{"formula": "NdOF", "sg": "Pnma", "case": "at 300 K", "xc": "DFT-r2SCAN", "a-axis lattice thermal conductivity of a single 100 nm grain [W/mK]": 1.7, "b-axis κ_ph within one 100 nm crystallite [W/mK]": 2.2, "phonon thermal conductivity in the c direction inside one 100 nm grain [W/mK]": 1.9}
{"formula": "Rb₂SiAs₂", "sg": "Ibam, no. 72", "xc": "r2SCAN+rVV10", "% change in a per 1% change in cell volume": 0.44, "axial strain ε_b (%) at a volume strain of 1%": 0.35, "percentage lattice strain Δc/c at 1% volume dilatation": 0.21}
{"formula": "CuBaAs", "sg": "P6̄m2, no. 187", "case": "electron transport", "xc": "r2SCAN+SOC", "remark": "The undoped crystal's own electrons and holes change the coefficient by 10 μV/K or more up to 10¹⁹ per cm³ at 300 K, up to 10²⁰ at 600 K and up to 10²¹ at 900 K, and the second set's often at heavier doping and lower temperature too. Those values, of which some even have their sign reversed, hang on the gap, and on giving electrons and holes the same relaxation time. r2SCAN usually makes a gap too narrow. HSE06 gives these bands a gap of 0.55 eV", "maximum power factor divided by relaxation time at 300 K [×10¹⁰ W/(m K² s)]": 46, "maximum power factor divided by relaxation time at 600 K [×10¹⁰ W/(m K² s)]": 81, "maximum power factor divided by relaxation time at 900 K [×10¹⁰ W/(m K² s)]": 87}
{"formula": "TaLiTeO₆", "sg": "R3, no. 146", "case": "at a temperature of 300 K", "xc": "DFT-r2SCAN", "phonon frequency below which 50% of the heat is carried [cm⁻¹]": 86, "phonon frequency below which 90% of the heat is carried [cm⁻¹]": 142}
{"formula": "V₅CuK₄O₁₅Cl", "sg": "P4, no. 75", "xc": "r2SCAN and HSE06", "highest electromechanical coupling k² in the thickness-shear mode [%]": 3.7, "maximum effective transverse piezoelectric stress constant of a clamped thin film [C/m2]": 0.18, "maximum energy harvesting figure of merit [GPa]": 0.55}
{"formula": "RuSrSbO₆", "sg": "P312, no. 149", "case": "at a temperature of 600 K", "xc": "DFT-r2SCAN", "lattice thermal conductivity [W/mK]": 3.9, "lattice thermal conductivity without isotope scattering [W/mK]": 3.9, "lattice thermal conductivity including grain-boundary scattering (100 nm grains) [W/mK]": 3.2, "lattice thermal diffusivity α_L [mm²/s]": 1.5, "isochoric heat capacity per unit volume [MJ/(m³ K)]": 2.69, "heat-capacity-weighted anharmonic phonon linewidth as a percentage of frequency": 2.7}
{"formula": "AlCr3VS8", "sg": "R3m", "xc": "DFT-r2SCAN", "mean phonon frequency ⟨ω⟩ for Al atoms [cm⁻¹]": 321, "mean phonon frequency ⟨ω⟩ for Cr atoms [cm⁻¹]": 227, "mean phonon frequency ⟨ω⟩ for V atoms [cm⁻¹]": 218, "mean phonon frequency ⟨ω⟩ for S atoms [cm⁻¹]": 271}
{"formula": "BiBa₆P₃", "sg": "P2₁/m, no. 11", "case": "free holes", "xc": "r2SCAN+SOC", "remark": "The undoped crystal's own electrons and holes change the coefficient by 10 μV/K or more up to 10¹⁸ per cm³ at 600 K and up to 10¹⁹ at 900 K, and the second set's often at heavier doping and lower temperature too. Those values hang on the gap, and on giving electrons and holes the same relaxation time. r2SCAN usually makes a gap too narrow. HSE06 gives these bands a gap of 0.78 eV", "S at carrier concentration 1e+18 cm⁻³ and T = 900 K [uV/K]": 181, "S at carrier concentration 1e+19 cm⁻³ and T = 900 K [uV/K]": 310, "S at carrier concentration 1e+20 cm⁻³ and T = 900 K [uV/K]": 217, "S at carrier concentration 1e+21 cm⁻³ and T = 900 K [uV/K]": 26}